Calculated properties

HSE gives Br4 O1 Te1 (I4/m) an average electron effective mass of 0.57 mₑ.
HSE predicts that Mn3ZnGe2 (P6/mmm) has an average DOS within approximately ±0.2 eV of the Fermi level of 0.298 states/eV per atom, a spin polarisation near the Fermi level of -9.72 % and a largest local magnetic moment (spin contribution) of 3.128 μ_B.
GW (G0W0 from HSE06) gives Al1 Mg2 O6 V1 (R3) a computed minimum direct energy gap of 4.451 eV.
PET-MAD-S 1.6 (machine-learned potential) gives Ge2 Hf1 Nb3 Si2 (Pm) a mean atomic volume of 16.3 Å³ per atom.
vdW-DF2 gives As1 In5 Sb4 (R-3m) an average DOS within approximately ±0.2 eV of the Fermi level of 0.660 states/eV per atom.
GGA-PBEsol predicts that Mo1 N6 Ta1 W4 (P-6m2) has a mean atomic volume of 10.2 Å³ per atom.
OFR2 gives Ag1 In5 (P4/mmm) (remark: doubtful: it includes the strain energy of another functional's geometry) an E<sub>form</sub> of 0.01 eV atom⁻¹.
HISS gives As2 C2 F12 N2 Te4 (P2<sub>1</sub>/c) (at 2 GPa) (remark: doubtful) an average electron effective mass of 1.87 mₑ.
r²SCAN+D3(BJ) gives C1 F3 I1 (Cmce) (at 0.5 GPa) a computed minimum direct energy gap of 3.848 eV.
GGA-PBEsol predicts that S2 Se2 Sn1 Zr1 (P-4) has a directional harmonic mean hole mass ⟨1/m<sub>h</sub>*⟩⁻¹ of 1.026 mₑ.
DD-RSH-CAM gives cubic perovskite lanthanum gallate a computed minimum direct energy gap of 5.815 eV. Experiment gives LaGaO3 (orthorhombic perovskite, Pnma) a band gap of 4.4 eV.
GGA-PBEsol predicts that Pd2 Ta3 (I4/mmm) (+3% biaxial strain in the (100) plane, other dimensions held) has a computed bandgap of 0.00 eV.